{"formula": "monoclinic HfO2", "case": "F interstitial defect (F(i)), net spin 1 μB at charge 0 and 0 μB at charge -1, in a metastable form at charge -1", "xc": "hybrid DFT (HSE06)", "remark": "such barriers missed their lab check, and real ones can be far lower", "classical electron trapping barrier from configuration-coordinate potential energy curves, defect charge 0 before capture [eV]": 0.52, "Marcus-theory energy barrier to electron capture, initial charge 0 [eV]": 0.77}
{"formula": "beta-Si3N4", "sg": "P63/m, hexagonal", "case": "Zr dopant on a Si site (Zr(Si)), net spin 0 μB at charge 0 and 1 μB at charge -1", "xc": "hybrid DFT (HSE06)", "remark": "such barriers missed their lab check, and real ones can be far lower", "classical electron trapping barrier from configuration-coordinate potential energy curves, defect charge 0 before capture [eV]": 0.12, "Marcus-theory energy barrier to electron capture, initial charge 0 [eV]": 0.06}
{"formula": "Si", "case": "Ir interstitial defect (Ir(i)), net spin 1 μB at charge 0 and 0 μB at charge -1", "xc": "HISS", "remark": "such barriers missed their lab check, and real ones can be far lower", "classical electron trapping barrier from configuration-coordinate potential energy curves, defect charge 0 before capture [eV]": 0.32, "Marcus-theory energy barrier to electron capture, initial charge 0 [eV]": 0.10, "Marcus barrier for hole capture in charge state -1 [eV]": 0.55}
{"formula": "InGaZnO4", "sg": "P2/m, monoclinic", "case": "Ag dopant on a Ga site (Ag(Ga)), with its cations ordered, net spin 0 μB at charge 0 and 1 μB at charge -1", "xc": "DFT (r2SCAN)", "remark": "such barriers missed their lab check, and real ones can be far lower", "classical electron trapping barrier from configuration-coordinate potential energy curves, defect charge 0 before capture [eV]": 0.00, "Marcus-theory energy barrier to electron capture, initial charge 0 [eV]": 0.01, "classical activation energy for hole capture at charge -1, from the CC diagram [eV]": 0.02, "Marcus barrier for hole capture in charge state -1 [eV]": 0.01}
{"formula": "4H-SiC", "case": "vacancy–Ti defect pair (v(C)–Ti(Si)), on the hexagonal site of C and the quasi-cubic site of Si, net spin 1 μB at charge -1 and 0 μB at charge -2", "xc": "DFT (r2SCAN)", "remark": "from an extrapolated curve; such barriers missed their lab check, and real ones can be far lower", "classical activation energy for hole capture at charge -2, from the CC diagram [eV]": 1.91}
{"formula": "Ge", "case": "substitutional Ti atom (Ti(Ge)), net spin 1 μB at charge -1 and 2 μB at charge -2, in a metastable form at charge -1", "xc": "hybrid DFT (HSE06)", "remark": "it has rearranged away from the named sites; a lower state was found; one charge would lose its carrier to a band; this level is far from its measurements; such barriers missed their lab check, and real ones can be far lower", "classical electron trapping barrier from configuration-coordinate potential energy curves, defect charge -1 before capture [eV]": 0.05, "Marcus-theory energy barrier to electron capture, initial charge -1 [eV]": 0.05, "Marcus barrier for hole capture in charge state -2 [eV]": 2.27}
{"formula": "GaN", "case": "Nb dopant on a Ga site (Nb(Ga)), net spin 1 μB at charge +1 and 2 μB at charge 0", "xc": "HISS", "remark": "from an extrapolated curve; such barriers missed their lab check, and real ones can be far lower", "classical activation energy for hole capture at charge 0, from the CC diagram [eV]": 2.24}
{"formula": "low quartz (SiO2)", "case": "Ir dopant on a Si site (Ir(Si)), net spin 2 μB at charge +1 and 3 μB at charge 0, in a metastable form at charge +1", "xc": "DFT (r2SCAN)", "remark": "from an extrapolated curve; such barriers missed their lab check, and real ones can be far lower", "classical activation energy for hole capture at charge 0, from the CC diagram [eV]": 0.01}
{"formula": "monoclinic Ga2O3", "case": "Li dopant on a Ga site (Li(Ga)), on the Ga site with 4 O neighbours at a mean 1.84 Å, net spin 2 μB at charge 0 and 1 μB at charge -1", "xc": "DD-r2SCAN", "remark": "from an extrapolated curve; such barriers missed their lab check, and real ones can be far lower", "classical electron trapping barrier from configuration-coordinate potential energy curves, defect charge 0 before capture [eV]": 0.68}